Computed values

| Compound | Space group | Method | Positron lifetime in the perfect crystal [ps] |
|---|---|---|---|
| Li4SiO4 | Cmcm | two-component LDA | 159 |
| K2PoO3 | Cm | two-component LDA | 201 |
| TaCoP | Pnma | two-component LDA | 100 |